Computed values

1. Ti3AsN (space group P63/mmc): HSE06 hybrid DFT calculated bandgap energy 0.00 eV
2. Li2RhO2F (space group P-3m1): DFT (PBEsol) calculated bandgap energy 1.66 eV